Calculated properties

PBEsol predicts that Al6Cu2PtRh3 (No. 107) (remark: doubtful: the cell and its end members may not have kept one structure) has an energy of mixing from Rh2CuAl3 and Pt2CuAl3 in the P4/mmm structure of 4.521 meV/atom.